{"formula": "InBNSb", "sg": "P3m1", "case": "+2.4% biaxial strain in the (0001) plane", "xc": "PET-MAD-S 1.6 (machine-learned potential)", "lowest optical-branch frequency at the BZ center (negative for an imaginary mode) [cm⁻¹]": 70.76}